DFT results

Calculations on a C atom (bonded to O and Ru; one of 2 alike) of intact adsorbed RuCpEt(CO)2 on hydroxylated monoclinic HfO2(-111), with 2.3 terminal OH and 2.3 bridging OH per nm² (coverage 0.76 per nm²) with PBEsol ΔSCF on r2SCAN+rVV10 geometries (remark: its lab check passed, but had no case like this) yield a core-level C 1s binding energy (from the vacuum level of the adsorbate-free surface, calibrated to one measured line) of 292.59 eV. With PBEsol ΔSCF on r2SCAN+rVV10 geometries, we obtain for a C atom (in a molecule with no bond to the surface; bonded to H and 2 C) of intact adsorbed 2,2,6,6-tetramethyl-3,5-heptanedione (enol) on α-Al2O3 (0001) (hydroxylated, bridging OH: 15.3 nm⁻²) (coverage 0.73 per nm²) (remark: its lab check passed, but had no case like this) a core-level C 1s binding energy (from the vacuum level of the adsorbate-free surface, calibrated to one measured line) of 289.45 eV.